{"formula": "orthorhombic BaAg2Te2", "sg": "Pnma", "case": "(111) surface", "xc": "r2SCAN meta-GGA", "surface energy γ [J m⁻²]": 0.44}
{"formula": "orthorhombic Cs10NbAsS8Cl4", "sg": "Imm2", "case": "(010) surface", "xc": "r2SCAN meta-GGA", "surface energy γ [J m⁻²]": 0.17}
{"formula": "cubic Ir3Al2C", "sg": "P4132", "case": "(110) surface", "xc": "r2SCAN meta-GGA", "remark": "perhaps lowered by a distortion", "surface energy γ [J m⁻²]": 1.10}
{"formula": "cubic Ni3CdN", "sg": "Pm-3m", "case": "(211) surface, no spin", "xc": "DFT-LDA", "surface energy γ [J m⁻²]": 2.00}
{"formula": "monoclinic CsPI3", "sg": "P21/c", "case": "(102) surface", "xc": "r2SCAN+rVV10", "surface energy γ [J m⁻²]": 0.17}
{"formula": "orthorhombic LuOsB2", "sg": "Pnma", "case": "(100) surface", "xc": "r2SCAN meta-GGA", "surface energy γ [J m⁻²]": 2.64}
{"formula": "orthorhombic Y5Se3", "sg": "Pnma", "case": "(100) surface", "xc": "r2SCAN meta-GGA", "surface energy γ [J m⁻²]": 0.71}
{"formula": "SnV4O12", "sg": "C2", "case": "(11-1) surface", "xc": "r2SCAN meta-GGA", "remark": "may be polar", "surface energy γ [J m⁻²]": 0.56}
{"formula": "hexagonal Zr4AlN2", "sg": "P63/mmc", "case": "(10-11) surface", "xc": "r2SCAN meta-GGA", "surface energy γ [J m⁻²]": 1.76}
{"formula": "tetragonal DyScTe", "sg": "P4/nmm", "case": "(101) surface", "xc": "r2SCAN meta-GGA", "surface energy γ [J m⁻²]": 0.96}
{"formula": "triclinic Y17Bi6ScO36", "sg": "P1", "case": "(11-1) surface", "xc": "r2SCAN meta-GGA", "surface energy γ [J m⁻²]": 1.08}
{"formula": "rhombohedral La3MoO6", "sg": "R-3", "case": "(11-20) surface", "xc": "r2SCAN+U", "remark": "may be polar", "surface energy γ [J m⁻²]": 1.14}
{"formula": "InAsTe3", "sg": "Cm", "case": "(110) surface", "xc": "r2SCAN meta-GGA", "remark": "perhaps lowered by a distortion", "surface energy γ [J m⁻²]": 0.15}
{"formula": "monoclinic AgHgBr3", "sg": "P21/m", "case": "(010) surface", "xc": "r2SCAN+D4", "surface energy γ [J m⁻²]": 0.13}
{"formula": "InSn2Bi", "sg": "I-42d", "case": "(001) surface", "xc": "r2SCAN+rVV10", "surface energy γ [J m⁻²]": 0.52}
{"formula": "trigonal ThIr2O6", "sg": "P-31m", "case": "(10-12) surface", "xc": "r2SCAN meta-GGA", "surface energy γ [J m⁻²]": 1.31}
{"formula": "monoclinic Ti2MoC2", "sg": "C2/m", "case": "(010) surface", "xc": "r2SCAN meta-GGA", "surface energy γ [J m⁻²]": 1.93}
{"formula": "TiV2Mo", "sg": "Immm", "case": "(013) surface", "xc": "r2SCAN meta-GGA", "surface energy γ [J m⁻²]": 2.38}
{"formula": "hexagonal LaMgNi8B2", "sg": "P6/mmm", "case": "(10-11) surface, no spin", "xc": "r2SCAN meta-GGA", "surface energy γ [J m⁻²]": 2.06}
{"formula": "monoclinic N6S5 (pentasulfur hexanitride)", "sg": "C2/c", "case": "(100) surface", "xc": "r2SCAN+rVV10", "surface energy γ [J m⁻²]": 0.16}
{"formula": "MgCu2", "sg": "Fd-3m", "case": "(110) surface", "xc": "r2SCAN meta-GGA", "surface energy γ [J m⁻²]": 1.43}
{"formula": "orthorhombic FeCoGe4", "sg": "Cmmm", "case": "(111) surface", "xc": "r2SCAN meta-GGA", "surface energy γ [J m⁻²]": 1.16}
{"formula": "orthorhombic MgGa2GeN4", "sg": "Pmn21", "case": "(110) surface", "xc": "r2SCAN meta-GGA", "surface energy γ [J m⁻²]": 1.73}
{"formula": "orthorhombic CsEr2Ag3Te5", "sg": "Cmcm", "case": "(130) surface", "xc": "r2SCAN+rVV10", "surface energy γ [J m⁻²]": 0.40}